DFT results

Calculations on LaPdBeN (#129) with DFT (r2SCAN) yield a magnitude of the Be quadrupole coupling constant of 1.11 MHz, a highest ν<sub>NQR</sub>(Be) of 0.553 MHz, a V<sub>zz</sub>(N) of -2.25 ×10²¹ V/m², an asymmetry parameter of the electric field gradient at N of 0.00, a magnitude of the N quadrupole coupling constant of 1.11 MHz and a highest ν<sub>NQR</sub>(N) of 0.834 MHz.